Simulation summary

Compound & Space group & measured & Method & Formation enthalpy [eV per atom] \\
\hline
La$_2$O$_2$(SO$_4$) & I-42m & - & r2SCAN+D4 & -2.93 \\
MgSO$_4$ & Cmcm & formation enthalpy -1284.9 kJ/mol (298 K) & DFT (r2SCAN) & -2.12 \\
Rb$_2$SrH$_2$F$_2$ & I4/mmm & - & r2SCAN+rVV10 & -1.94 \\
ZrTiGe & P4/nmm & - & DFT (r2SCAN) & -0.83 \\
GaTeCl & Pnnm & - & vdW-DF3-opt2 & -0.77 \\
CaYTc4 & F-43m & - & DFT-PBE & 0.07 \\
AuGeAs & P2$_1$3 & - & DFT-PBE & -0.03 \\
Tl$_4$BaV$_2$O$_8$ & I4$_1$/a & - & DFT (r2SCAN) & -2.07 \\
LiPdH & Pmmm & - & DFT (r2SCAN) & -0.38 \\
ThTiCo$_2$Ge$_4$ & Immm & - & DFT (r2SCAN) & -0.52 \\
CsScCl$_3$ & P6$_3$/mmc & - & r2SCAN+rVV10 & -2.37 \\
KNaB$_2$O$_4$ & R3 & - & DFT (r2SCAN) & -2.43 \\
half-Heusler MgAgAs & - & - & hybrid DFT (HSE06) & -0.41 \\
LiMgCuSi$_2$ & R3m & - & DFT-PBE & -0.06 \\
GaSeBr & P3m1 & - & HSE06+D3 & -0.81 \\
Pm$_2$GeBr$_2$ & R-3m & - & vdW-DF3-opt2 & -1.49 \\
CaC6 & Cmcm & - & DFT (r2SCAN) & 0.03 \\
LuPb & Cmcm & - & DFT-PBEsol & -0.38 \\
LiLa2N6 & C2/m & - & DFT (r2SCAN) & -0.71 \\
SmCuO$_3$ & R-3c & - & DFT (r2SCAN) & -2.24 \\
In$_4$Sn & R-3m & - & r2SCAN+rVV10 & 0.05 \\
SiSe2 & R3 & SiSe2 (phase not stated): formation enthalpy -177.6 kJ/mol (single crystal, 298.15 K, fluorine combustion calorimetry) & DFT (r2SCAN) & -0.49 \\
Cs$_2$CuPdI$_5$ & Pmm2 & - & r2SCAN+rVV10 & -0.91 \\
LiPt$_2$Cu & Imma & - & DFT (r2SCAN) & -0.38 \\